First-principles data

HSE06+D3 predicts that a two-dimensional (2D) nanosheet of Hf2ZrTiS8 (Pm) (layer count 2) has a cleavage energy Ecl of 0.27 J/m^2.
rVV10 predicts that a two-dimensional (2D) nanosheet of SnGeSe4 (C2/c) (1 monolayer) has a cleavage energy Ecl of 0.41 J/m^2.
rVV10 gives a sheet of InGaSTe (R3m) (2 layers) a cleavage energy Ecl of 0.37 J/m^2.
r²SCAN+D3(BJ) predicts that a two-dimensional (2D) nanosheet of MgSnSi2O6 (R3) (1 monolayer) has a cleavage energy Ecl of 0.28 J/m^2.
HSE06+D3 predicts that a two-dimensional (2D) nanosheet of Sr2ZnO2I2 (I4/mmm) (layer count 2) has a cleavage energy Ecl of 0.18 J/m^2.
r²SCAN+D3(BJ) predicts that a two-dimensional (2D) nanosheet of W2SeTe3 (Pm) (layer count 2) has a cleavage energy Ecl of 0.41 J/m^2.
r²SCAN+rVV10+SOC predicts that a two-dimensional (2D) nanosheet of Hf2SnSe6 (P-31m) (layer count 2) has a cleavage energy Ecl of 0.29 J/m^2.
rev-vdW-DF2 gives a sheet of CaC12 (P6/mmm) (2 layers) a cleavage energy Ecl of 0.49 J/m^2.
rVV10 predicts that a two-dimensional (2D) nanosheet of PtNb2S4Se2 (C2/m) (layer count 2) has a cleavage energy Ecl of 0.47 J/m^2.
r²SCAN+D3(BJ) gives a two-dimensional (2D) nanosheet of AgC2S2O6F6 (P-1) (1 monolayer) a cleavage energy Ecl of 0.11 J/m^2.
rev-vdW-DF2 predicts that a two-dimensional (2D) nanosheet of W2S3Te (P2/m) (layer count 2) has a cleavage energy Ecl of 0.46 J/m^2.
r²SCAN+D3(BJ) predicts that a two-dimensional (2D) nanosheet of Sc2BiSbTe6 (Pm) (layer count 2) has a cleavage energy Ecl of 0.48 J/m^2.
r²SCAN+rVV10 predicts that a sheet of Ge2AlTaO6 (R3) (1 layer) has a cleavage energy Ecl of 0.25 J/m^2.
r²SCAN+D3(BJ) gives a two-dimensional (2D) nanosheet of GaAlSeS (P3m1) (layer count 2) a cleavage energy Ecl of 0.28 J/m^2.
r²SCAN+D3(BJ) predicts that a sheet of Hf3Ti2S2Se8 (C2/m) (1 layer) has a cleavage energy Ecl of 0.36 J/m^2.
r²SCAN+D3(BJ) predicts that a sheet of Sc2Bi2Sb2Te9 (Cm) (2 layers) has a cleavage energy Ecl of 0.30 J/m^2.